[GGA-PBEsol] Si(110) covered with hydrogen except at the reacting site, band of the antisymmetric deformation of CH3 bonded to Si (2 modes per cell) at the reacting site before the step SiH2CH3* → SiH* + CH4(g) (at two bonded surface atoms (Si-SiH2CH3 and Si-H)), 1.3 nm² per periodic cell: intensity-weighted mean harmonic frequency = 1378 cm-1
[r²SCAN] α-quartz O2Si (P3221, #154), C_Si–F_O pair, charge 0, C1 symmetry, local vibrational mode: the 4th highest of 4, in a phonon gap (remark: its lab check passed, but had no case like this; may lie within the host's longitudinal optical band): harmonic vibrational wavenumber = 886 cm-1